[at 0 K, r2SCAN+rVV10] MoO3·2H2O (P21): largest clamped electro-optic coefficient = 46.88 pm/V, clamped Pockels figure of merit n³r maximised over direction = 425.1 pm/V, maximum ratio of clamped n³r to the dielectric constant in the field direction = 22.65 pm/V